Simulation summary

A Zn atom (neighbours O at 1.88, 1.91, 1.98 and 2.06 Å; nearest metal In at 2.92 Å; 2.21 Å from the defect) at interstitial H (charge +1; as a hydroxyl; nearest metals Zn at 2.2 Å, In at 2.5 Å, In at 2.6 Å, Ga at 2.6 Å and In at 2.7 Å) in InGaZnO₄ with an amorphous structure was studied in r2SCAN (remark: not checked against measurements; a learned potential made the glass; without the cell's charged background, about 0.2 eV higher per unit of positive charge; with the core hole its sign may differ), where its Zn 1s binding energy shift without final-state effects, relative to the Zn average in the defect-free film equals 0.65 eV and its initial-state Zn 1s core-level shift (CLS) from the same atom's binding energy in the pristine structure equals 0.59 eV. Within r2SCAN, a Zn atom (neighbours O at 1.83, 1.84 and 2.00 Å; nearest metal Zn at 2.94 Å; 2.37 Å from the defect) at an O vacancy (charge +2; the missing O was bonded to 4 Zn; nearest metals Zn at 2.4 Å, Zn at 2.5 Å, Zn at 2.6 Å, Zn at 2.6 Å and Zn at 3.3 Å) in amorphous In-Zn oxide (In:Zn = 1:3) (remark: not checked against measurements; a learned potential made the glass; includes a lasting rearrangement of the glass; without the cell's charged background, about 0.2 eV higher per unit of positive charge; with the core hole its sign may differ) is found to have a Zn 1s binding energy shift without final-state effects, relative to the Zn average in the defect-free film of 0.74 eV and an initial-state Zn 1s core-level shift (CLS) from the same atom's binding energy in the pristine structure of 0.86 eV. A Zn atom (bonded to 5 O; 3.56 Å from the defect) at an O vacancy holding one H (charge +1; as H on metal; the missing O was bonded to 1 In, 1 Ga and 2 Zn; nearest metals Ga at 1.9 Å, Zn at 2.0 Å, Zn at 2.4 Å, In at 2.8 Å and Zn at 3.6 Å) in amorphous indium gallium zinc oxide with an atomic ratio of In:Ga:Zn = 1:3:6 was studied in r2SCAN (remark: not checked against measurements; a learned potential made the glass; without the cell's charged background, about 0.2 eV higher per unit of positive charge; with the core hole its sign may differ), where its Zn 1s binding energy shift without final-state effects, relative to the Zn average in the defect-free film equals 0.16 eV and its initial-state Zn 1s core-level shift (CLS) from the same atom's binding energy in the pristine structure equals 0.06 eV. Within r2SCAN, a Zn atom (bonded to 4 O; 3.23 Å from the defect) at an O vacancy holding two H (charge 0; as two H on metals; the missing O was bonded to 2 Ga and 1 Zn; nearest metals Zn at 1.9 Å, Ga at 1.9 Å, Ga at 2.1 Å, Ga at 3.0 Å and Ga at 3.1 Å) in amorphous indium gallium zinc oxide with an atomic ratio of In:Ga:Zn = 1:1:4 (remark: not checked against measurements; a learned potential made the glass; includes a lasting rearrangement of the glass; with the core hole its sign may differ) is found to have a Zn 1s binding energy shift without final-state effects, relative to the Zn average in the defect-free film of 0.20 eV and an initial-state Zn 1s core-level shift (CLS) from the same atom's binding energy in the pristine structure of 0.17 eV. Within r2SCAN, a Zn atom (bonded to 4 O; 3.27 Å from the defect) at interstitial H (charge -1; as H on metal; nearest metals Zn at 1.6 Å, Ga at 2.6 Å, Zn at 2.6 Å, Zn at 3.0 Å and Ga at 3.1 Å) in non-crystalline Ga-Zn oxide of metal composition Ga:Zn = 1:1 (remark: not checked against measurements; a learned potential made the glass; usually not the lowest form at this charge; without the cell's charged background, about 0.2 eV higher per unit of positive charge; with the core hole its sign may differ) is found to have a Zn 1s binding energy shift without final-state effects, relative to the Zn average in the defect-free film of 0.15 eV and an initial-state Zn 1s core-level shift (CLS) from the same atom's binding energy in the pristine structure of -0.23 eV. A Zn atom (bonded to 3 O and 2 H; to 4 O without the defect; 1.91 Å from the defect) at an O vacancy holding two H (charge 0; as two H on metals; the missing O was bonded to 1 In, 1 Ga and 2 Zn; nearest metals In at 1.9 Å, Zn at 2.4 Å, Zn at 2.4 Å, Ga at 2.7 Å and Zn at 3.4 Å) in amorphous indium gallium zinc oxide with an atomic ratio of In:Ga:Zn = 1:1:2 was studied in r2SCAN (remark: not checked against measurements; a learned potential made the glass; includes a lasting rearrangement of the glass; with the core hole its sign may differ), where its Zn 1s binding energy shift without final-state effects, relative to the Zn average in the defect-free film equals 0.91 eV and its initial-state Zn 1s core-level shift (CLS) from the same atom's binding energy in the pristine structure equals 0.74 eV. A Zn atom (bonded to 4 O and 1 H; to 4 O without the defect; 1.77 Å from the defect) at interstitial H (charge -1; as H on metal; nearest metals Zn at 1.7 Å, Zn at 1.7 Å, Zn at 1.8 Å, In at 2.9 Å and Zn at 3.3 Å) in amorphous indium gallium zinc oxide with an atomic ratio of In:Ga:Zn = 5:1:6 was studied in r2SCAN (remark: not checked against measurements; a learned potential made the glass; usually not the lowest form at this charge; includes a lasting rearrangement of the glass; without the cell's charged background, about 0.2 eV higher per unit of positive charge; with the core hole its sign may differ), where its Zn 1s binding energy shift without final-state effects, relative to the Zn average in the defect-free film equals 0.34 eV and its initial-state Zn 1s core-level shift (CLS) from the same atom's binding energy in the pristine structure equals 0.34 eV. A Zn atom (bonded to 4 O; 3.30 Å from the defect) at interstitial H (charge -1; as a hydroxyl; nearest metals Zn at 2.4 Å, In at 2.5 Å, Zn at 2.7 Å, Zn at 2.7 Å and In at 2.9 Å) in amorphous In-Ga-Zn oxide (In:Ga:Zn = 2:1:2) was studied in r2SCAN (remark: not checked against measurements; a learned potential made the glass; metals trap two of the electrons, and in HSE06 such forms are almost never as stable as charge +1; includes a lasting rearrangement of the glass; without the cell's charged background, about 0.2 eV higher per unit of positive charge; with the core hole its sign may differ), where its Zn 1s binding energy shift without final-state effects, relative to the Zn average in the defect-free film equals 0.60 eV and its initial-state Zn 1s core-level shift (CLS) from the same atom's binding energy in the pristine structure equals 0.17 eV.